Computed values

Crystal; Space group; Method; Computed band gap [eV]
Cs2LiLuBr6; Fm-3m; r2SCAN+rVV10; 4.86